Calculated properties

a-InGaZnO4 model prepared by cooling at 270 K/ps, H atom (of a hydroxyl; nearest O at 1.022 and 1.55 Å; its O has In at 2.12 Å (which has 6 O), In at 2.30 Å (6 O), In at 2.41 Å (4 O)) at interstitial H (charge -1; as a hydroxyl; nearest metals Zn at 2.6 Å, In at 2.7 Å, In at 2.7 Å, In at 2.7 Å and In at 2.9 Å) | r²SCAN (remark: such values missed their lab check, which had only other elements; a learned potential made the glass; it may ionize in a larger cell; metals trap two of the electrons, and in HSE06 such forms are almost never as stable as charge +1) | quadrupole coupling C_Q of ²H 0.147 MHz | field-gradient asymmetry η 0.06
V_O near the a-Al2O3/a-InGaZnO4 interface, a-InGaZnO4 side of interface 2, d = 0.7 Å | TASK (remark: one site in one model; a metastable level in HSE06; the same calculation in HSE06 missed its lab check) | transition level above valence band of amorphous InGaZnO4 (+1/0) 1.06 eV
bare C54-TiSi2(001), surface Ti atom (bonded to 7 Si, and to Cl and Al of the adsorbate; level with the adsorbate-free surface's top heavy atom) beside intact adsorbed AlCl3, coverage 0.64 per nm² | PBEsol ΔSCF on r²SCAN+rVV10 geometries (remark: its lab check passed, but had no case like this; the thin slab distorts; the surface is metastable, as it has a lower form; its calibration, in a metal, may not carry over; at best metastable, as a reacted form is lower; a bond of the surface opens) | core-level Ti 2p3/2 binding energy (from the Fermi level, calibrated to one measured line) 453.95 eV
OH-terminated amorphous SiO2 (4.1 OH nm⁻²), reaction O-[C3H9Si]* + MoF6 → O-MoF5* + [C3H9Si]F at a full inhibitor layer of (dimethylamino)trimethylsilane (bound by SiMe3(NMe2) + H* → SiC3H9* + C2H7N; 2.8 per nm²), 1.45 nm² supercell | rev-vdW-DF2//r²SCAN+rVV10 (remark: not checked against measurements; one patch of a glass that a learned potential made; the slab has a lower form) | transition-state energy (relative to the separated reactants) 1.61 eV | activation barrier (from the adsorbed state) 1.88 eV | reaction energy (from the separated reactants to the adsorbed products) -0.25 eV | reaction energy (from the separated reactants to the separated products) -0.11 eV
amorphous phase of In-Ga-Zn-O with 2:2:1 cation stoichiometry, O atom (bonded to 1 In, 2 Ga and 1 Zn at 1.87 to 2.17 Å), quenched structure 5, no defects | r²SCAN (remark: such values missed their lab check; a learned potential made the glass) | quadrupole coupling C_Q of ¹⁷O 2.64 MHz | field-gradient asymmetry η 0.82
single Sr atom on freestanding 1H-MoS2 monolayer with two adjacent S vacancies in the top S layer | rev-vdW-DF2 on r²SCAN+rVV10 geometries (remark: the same calculation in r2SCAN+rVV10 missed its lab check) | binding energy (at its deepest site, against the free atom, positive if bound) 3.81 eV | energy relative to the free atom (at the transition state for passing through) 4.03 eV | energy relative to an adatom on the pristine sheet (at its deepest site) -2.63 eV | energy relative to an adatom on the pristine sheet (at the transition state for passing through) 5.21 eV
gas-phase reaction MoO2F2 → MoOF2 + O | ωB97M-V//PBE0-D3(BJ) in PySCF (remark: not checked against measurements) | bond dissociation enthalpy at 298 K 596.6 kJ/mol
trimolybdenum silicide (Mo3Si) (space group Pm-3n), F_i diffusion, at the highest-energy saddle point for 3D diffusion, F coordinated by 3 Mo and 2 Si | r²SCAN | shortest F-Mo distance 2.05 Å | shortest F-Si distance 2.35 Å | distance of F from the nearest ideal Mo site 1.73 Å | length of F's hop 1.53 Å
rhombohedral aluminium trifluoride, interstitial cobalt | HSE06 (remark: a lower state may be missing; less sure for a partly filled d or f shell; the host's gap may be too narrow; this method missed its lab check) | transition level above valence band (+2/+1) 5.46 eV | transition level below conduction band (+2/+1) 5.08 eV | transition level above valence band (+1/-1) 8.90 eV | transition level below conduction band (+1/-1) 1.63 eV
fourth intermediate in the aqueous cleavage of the Si-N bond of Si(NHSiH3)2F-NHSiH3 (a cluster model of silicon nitride) by HF with H3PO4, 3 further explicit waters, etchant at 1 mol/L, its parts already together, associative path; at this point: adduct | ωB97M-V/SMD//B3LYP-D4 | Si-N Wiberg bond order (bond to the leaving group) 0.49 | intrinsic atomic orbital charge on the central Si 1.83 e | intrinsic atomic orbital charge on the leaving N -0.93 e | Si-O Wiberg bond order (new bond) 0.60
the reaction Ru(cyclo[CCHCHCHCHCH])* → Ru* + cyclo[CCHCHCHCHCH]* on Ru(10-15) | RPBE//rev-vdW-DF2 (remark: this method puts whole depositions too far uphill) | reaction energy (each species adsorbed separately) 0.08 eV
SiH2(NEt2)2 adsorbed on bare Ge(100), with buckled dimers (p(2×2)), undissociated, 0.39 molecules/nm² | RPBE-D3//r²SCAN+rVV10 (remark: the same calculation in r2SCAN+rVV10 missed its lab check) | adsorption energy (negative if bound) -1.01 eV
nickel monosilicide (NiSi) (space group Pnma), molybdenum diffusing by the vacancy mechanism, Ni-substitutional, in a pair with V_Ni, axes chosen so that c > a > b | optB86b-vdW on r²SCAN geometries (remark: not checked against measurements; activation energies built on it missed their lab check) | migration barrier (along [010]) 1.93 eV | upper bound on the migration barrier (in all three dimensions) 2.49 eV | top of the highest hop in which the guest moves (above the lowest guest-vacancy pair) 1.92 eV
Si(100)-2×1 fully covered by H–Si–Si–OH dimers with the same orientation along the row, reaction Mo(CO)6 → Mo(CO)5* + CO, 1.18 nm² supercell | r²SCAN+rVV10 (remark: not checked against measurements) | reaction energy (from the separated reactants to the adsorbed products) 0.41 eV | reaction energy (from the separated reactants to the separated products) 0.59 eV | desorption energy of the gaseous product 0.18 eV
Ru(EtCp)2 adsorbed on bare Si0.5Ge0.5(100), with buckled dimers (p(2×2)), undissociated, 0.82 molecules/nm² | r²SCAN+rVV10 (remark: partly dissociated, with a bond stretched by over 18%; one random arrangement of the alloy) | deformation energy of the surface 0.91 eV | deformation energy of the adsorbate 2.50 eV | interaction energy of the deformed adsorbate and surface -4.69 eV | nonlocal dispersion term of the adsorption energy -0.77 eV
one N atom replacing one O atom in amorphous Ga-Zn oxide (Ga:Zn atomic ratio 2:1), on a host O site, original nearest neighbours Ga (1.84 Å), Ga (1.88 Å) and Zn (1.96 Å) | HSE06 (remark: a learned potential made the glass; not checked against measurements, and a related check on crystals missed; a single hole may be bound too weakly; one site in one model) | transition level below conduction band (+1/0) 1.53 eV | transition level below conduction band (0/-1) 1.74 eV | transition level above valence band (+1/0) 1.36 eV | transition level above valence band (0/-1) 1.15 eV